At the r²SCAN level, a hole-induced peroxide defect (self-trapped holes, net charge +2) in amorphous In-Ga-Zn oxide of atomic ratio In:Ga:Zn = 1:2:1 (charge +2, as a peroxide ion, with O bonded to Ga at 1.92 Å, In at 2.48 Å, and O bonded to Ga at 2.10 Å, In at 2.18 Å, Zn at 2.22 Å) (remark: a learned potential made the glass; the holes would rather be in the valence band) shows a O-O bond length of 1.510 Å, a highest harmonic wavenumber of the defect's atoms, with the host held of 824 cm-1 and a mean Bader charge of that O of -0.72 e.

At the r²SCAN level, O interstitial in low-density amorphous InGaZnO4 (5.24 g/cm³) (charge 0, as a peroxide ion, with O bonded to Zn at 1.96 Å, Zn at 2.10 Å, In at 2.23 Å, and O bonded to Zn at 2.01 Å, In at 2.32 Å) (remark: a learned potential made the glass) shows a O-O bond length of 1.522 Å, a highest harmonic wavenumber of the defect's atoms, with the host held of 820 cm-1 and a mean Bader charge of that O of -0.73 e.

According to r²SCAN, interstitial O in amorphous In-Ga-Zn-O with an In:Ga:Zn atomic ratio of 2:1:3 (charge 0, as a peroxide ion, with O bonded to Zn at 2.01 Å, Zn at 2.01 Å, Zn at 2.05 Å, and O bonded to Zn at 1.92 Å, In at 2.20 Å) (remark: a learned potential made the glass) has a O-O bond length of 1.478 Å, a highest harmonic wavenumber of the defect's atoms, with the host held of 872 cm-1 and a mean Bader charge of that O of -0.71 e.

According to r²SCAN, interstitial O in amorphous In-Ga-Zn-O with an In:Ga:Zn atomic ratio of 1:1:2 (charge 0, as a peroxide ion, with O bonded to Ga at 1.89 Å, Ga at 1.97 Å, and O bonded to Zn at 2.10 Å, In at 2.14 Å) (remark: a learned potential made the glass) has a O-O bond length of 1.483 Å, a highest harmonic wavenumber of the defect's atoms, with the host held of 849 cm-1 and a mean Bader charge of that O of -0.72 e.

At the r²SCAN level, interstitial O in amorphous In-Ga-Zn oxide (In:Ga:Zn = 1:1:4) (charge 0, as a peroxide ion, with O bonded to Zn at 2.03 Å, Zn at 2.10 Å, Zn at 2.11 Å, and O bonded to Zn at 1.96 Å, In at 2.26 Å) (remark: a learned potential made the glass) shows a O-O bond length of 1.478 Å, a highest harmonic wavenumber of the defect's atoms, with the host held of 877 cm-1 and a mean Bader charge of that O of -0.70 e.

According to r²SCAN, oxygen interstitial (O_i) in amorphous In-Ga oxide with In:Ga = 1:2 (charge 0, as a peroxide ion, with O bonded to Ga at 1.93 Å, In at 2.58 Å, and O bonded to In at 2.09 Å, In at 2.22 Å) (remark: a learned potential made the glass) has a O-O bond length of 1.483 Å, a highest harmonic wavenumber of the defect's atoms, with the host held of 875 cm-1 and a mean Bader charge of that O of -0.71 e.

According to r²SCAN, oxygen interstitial (O_i) in amorphous In-Zn oxide with In:Zn = 1:3 (charge 0, as a peroxide ion, with O bonded to Zn at 2.08 Å, In at 2.27 Å, and O bonded to Zn at 2.02 Å, Zn at 2.02 Å, Zn at 2.05 Å) (remark: a learned potential made the glass) has a O-O bond length of 1.489 Å, a highest harmonic wavenumber of the defect's atoms, with the host held of 852 cm-1 and a mean Bader charge of that O of -0.72 e.

At the r²SCAN level, oxygen interstitial (O_i) in amorphous In-Ga oxide with In:Ga = 1:1 (charge 0, as a peroxide ion, with O bonded to Ga at 1.96 Å, Ga at 2.01 Å, and O bonded to Ga at 1.89 Å) (remark: a learned potential made the glass) shows a O-O bond length of 1.481 Å, a highest harmonic wavenumber of the defect's atoms, with the host held of 882 cm-1 and a mean Bader charge of that O of -0.72 e.

At the r²SCAN level, interstitial O in amorphous In-Ga-Zn-O with an In:Ga:Zn atomic ratio of 5:1:3 (charge 0, as a peroxide ion, with O bonded to Zn at 2.03 Å, In at 2.18 Å, In at 2.65 Å, and O bonded to In at 2.10 Å, In at 2.16 Å) (remark: a learned potential made the glass) shows a O-O bond length of 1.479 Å, a highest harmonic wavenumber of the defect's atoms, with the host held of 892 cm-1 and a mean Bader charge of that O of -0.71 e.

At the r²SCAN level, interstitial O in amorphous In-Ga-Zn oxide (In:Ga:Zn = 1:3:6) (charge 0, as a peroxide ion, with O bonded to Zn at 1.96 Å, Zn at 1.98 Å, and O bonded to Zn at 2.01 Å, Zn at 2.07 Å) (remark: a learned potential made the glass) shows a O-O bond length of 1.500 Å, a highest harmonic wavenumber of the defect's atoms, with the host held of 848 cm-1 and a mean Bader charge of that O of -0.70 e.

At the r²SCAN level, a hole-induced peroxide defect (self-trapped holes, net charge +2) in amorphous In-Ga-Zn oxide of atomic ratio In:Ga:Zn = 10:1:1 (charge +2, as a peroxide ion, with O bonded to Zn at 1.92 Å, In at 2.14 Å, and O bonded to In at 2.14 Å, In at 2.30 Å, Zn at 2.48 Å) (remark: a learned potential made the glass) shows a O-O bond length of 1.501 Å, a highest harmonic wavenumber of the defect's atoms, with the host held of 840 cm-1 and a mean Bader charge of that O of -0.69 e.

According to r²SCAN, STHs (O-O peroxide defect, q = +2) in a-In-Ga-O (In/Ga = 1/5) (charge +2, as a peroxide ion, with O bonded to Ga at 1.89 Å, Ga at 1.99 Å, and O bonded to Ga at 2.07 Å, Ga at 2.19 Å, In at 2.29 Å) (remark: a learned potential made the glass) has a O-O bond length of 1.476 Å, a highest harmonic wavenumber of the defect's atoms, with the host held of 875 cm-1 and a mean Bader charge of that O of -0.70 e.

At the r²SCAN level, a molecule of O2 occupying an interstice in an amorphous oxide of In and Zn in the atomic ratio 5:1 (charge -2, as a peroxide ion, with O bonded to Zn at 1.97 Å, In at 2.44 Å, and O bonded to Zn at 1.97 Å, In at 2.29 Å) (remark: a learned potential made the glass; in a larger cell the conduction band may take its electrons) shows a O-O bond length of 1.503 Å, a highest harmonic wavenumber of the defect's atoms, with the host held of 827 cm-1 and a mean Bader charge of that O of -0.71 e.

At the r²SCAN level, STHs (O-O peroxide defect, q = +2) in a-In-Zn-O (In/Zn = 1/2) (charge +2, as a peroxide ion, with O bonded to Zn at 2.05 Å, Zn at 2.06 Å, Zn at 2.24 Å, and O bonded to Zn at 1.89 Å, Zn at 2.03 Å) (remark: a learned potential made the glass; the holes would rather be in the valence band) shows a O-O bond length of 1.497 Å, a highest harmonic wavenumber of the defect's atoms, with the host held of 832 cm-1 and a mean Bader charge of that O of -0.70 e.

According to r²SCAN, interstitial O in amorphous In-Ga-Zn oxide (In:Ga:Zn = 1:4:1) (charge 0, as a peroxide ion, with O bonded to Ga at 1.90 Å, Zn at 2.00 Å, and O bonded to Ga at 2.00 Å, Ga at 2.18 Å) (remark: a learned potential made the glass) has a O-O bond length of 1.467 Å, a highest harmonic wavenumber of the defect's atoms, with the host held of 915 cm-1 and a mean Bader charge of that O of -0.71 e.

At the r²SCAN level, an interstitial O2 molecule in amorphous In-Zn oxide (In:Zn = 1:1) (charge -2, as a peroxide ion, with O bonded to In at 2.20 Å, In at 2.36 Å, In at 2.64 Å, and O bonded to Zn at 2.10 Å, Zn at 2.16 Å, In at 2.19 Å) (remark: a learned potential made the glass; in a larger cell the conduction band may take its electrons) shows a O-O bond length of 1.495 Å, a highest harmonic wavenumber of the defect's atoms, with the host held of 842 cm-1 and a mean Bader charge of that O of -0.74 e.

At the r²SCAN level, a hole-induced peroxide defect (self-trapped holes, net charge +2) in amorphous In-Ga-Zn oxide of atomic ratio In:Ga:Zn = 2:1:1 (charge +2, as a peroxide ion, with O bonded to Zn at 2.18 Å, In at 2.22 Å, In at 2.28 Å, and O bonded to In at 2.20 Å, In at 2.45 Å) (remark: a learned potential made the glass) shows a O-O bond length of 1.490 Å, a highest harmonic wavenumber of the defect's atoms, with the host held of 839 cm-1 and a mean Bader charge of that O of -0.71 e.

At the r²SCAN level, an interstitial O2 in amorphous InGaZnO_x (In:Ga:Zn = 5:1:6) (charge 0, as a triplet O2 molecule, with O bonded to Zn at 2.41 Å, and O bonded to Zn at 2.44 Å, Zn at 2.47 Å) (remark: a learned potential made the glass) shows a O-O bond length of 1.229 Å, a highest harmonic wavenumber of the defect's atoms, with the host held of 1396 cm-1 and a mean Bader charge of that O of -0.13 e.

At the r²SCAN level, an interstitial O2 in amorphous InGaZnO_x (In:Ga:Zn = 4:1:1) (charge -2, as a peroxide ion, with O bonded to Zn at 2.13 Å, In at 2.29 Å, In at 2.39 Å, and O bonded to Ga at 1.89 Å, In at 2.29 Å) (remark: a learned potential made the glass) shows a O-O bond length of 1.490 Å, a highest harmonic wavenumber of the defect's atoms, with the host held of 884 cm-1 and a mean Bader charge of that O of -0.72 e.

At the r²SCAN level, an interstitial O2 in amorphous InGaZnO_x (In:Ga:Zn = 1:3:2) (charge -2, as a peroxide ion, with O bonded to Zn at 1.99 Å, In at 2.25 Å, and O bonded to Ga at 1.89 Å, In at 2.26 Å) (remark: a learned potential made the glass) shows a O-O bond length of 1.480 Å, a highest harmonic wavenumber of the defect's atoms, with the host held of 874 cm-1 and a mean Bader charge of that O of -0.70 e.

According to r²SCAN, an interstitial O2 in amorphous InGaZnO_x (In:Ga:Zn = 3:2:1) (charge 0, as a triplet O2 molecule, with O bonded to no metal, and O bonded to In at 2.39 Å) (remark: a learned potential made the glass) has a O-O bond length of 1.226 Å, a highest harmonic wavenumber of the defect's atoms, with the host held of 1444 cm-1 and a mean Bader charge of that O of -0.11 e.

At the r²SCAN level, oxygen interstitial (O_i) in amorphous Ga-Zn oxide with Ga:Zn = 1:1 (charge 0, as a peroxide ion, with O bonded to Zn at 1.96 Å, Zn at 1.98 Å, and O bonded to Ga at 1.91 Å, Zn at 2.17 Å) (remark: a learned potential made the glass) shows a O-O bond length of 1.504 Å, a highest harmonic wavenumber of the defect's atoms, with the host held of 842 cm-1 and a mean Bader charge of that O of -0.71 e.

According to r²SCAN, STHs (O-O peroxide defect, q = +2) in a-In-Ga-O (In/Ga = 3/1) (charge +2, as a peroxide ion, with O bonded to Ga at 1.88 Å, In at 2.22 Å, and O bonded to In at 2.26 Å, In at 2.29 Å) (remark: a learned potential made the glass) has a O-O bond length of 1.472 Å, a highest harmonic wavenumber of the defect's atoms, with the host held of 889 cm-1 and a mean Bader charge of that O of -0.69 e.

At the r²SCAN level, an interstitial O2 in amorphous InGaZnO_x (In:Ga:Zn = 3:1:1) (charge 0, as a triplet O2 molecule, with O bonded to no metal, and O bonded to no metal) (remark: a learned potential made the glass) shows a O-O bond length of 1.213 Å, a highest harmonic wavenumber of the defect's atoms, with the host held of 1515 cm-1 and a mean Bader charge of that O of -0.06 e.